CuO4W [P-1, No. 2]; r²SCAN; B/G: 2.69; v_l: 4.31 km s⁻¹; transverse acoustic velocity: 2.15 km s⁻¹; average speed of sound: 2.41 km s⁻¹; Debye characteristic temperature: 296 K; theoretical minimum κ_L: 0.82 W m⁻¹ K⁻¹